r²SCAN predicts that BaO$_{6}$Ru$_{2}$ (space group P-31m, No. 162) has a shear modulus μ of 38 GPa and a Young's modulus E of 100 GPa. r²SCAN predicts that YZr5O12 (space group P1) has a shear modulus μ of 83 GPa and a Young's modulus E of 218 GPa. r²SCAN gives CdFe$_{2}$Sc$_{6}$ (space group Immm, No. 71) a shear modulus μ of 29 GPa and a Young's modulus E of 75 GPa. r2SCAN+rVV10 predicts that As$_{4}$Ga$_{2}$GeHg (space group I-42m, No. 121) has a shear modulus μ of 39 GPa and a Young's modulus E of 99 GPa. r²SCAN predicts that C$_{2}$RhSr$_{2}$ (space group P-3m1, No. 164) has a shear modulus μ of 24 GPa and a Young's modulus E of 64 GPa. r²SCAN predicts that Ca$_{3}$Ga$_{4}$Rh$_{4}$ (space group I-43m, No. 217) has a shear modulus μ of 37 GPa and a Young's modulus E of 98 GPa. r²SCAN predicts that MoAlGe (space group P3212) has a shear modulus μ of 121 GPa and a Young's modulus E of 296 GPa. r²SCAN gives NbO$_{5}$V (space group Pnma, No. 62) a shear modulus μ of 43 GPa and a Young's modulus E of 115 GPa.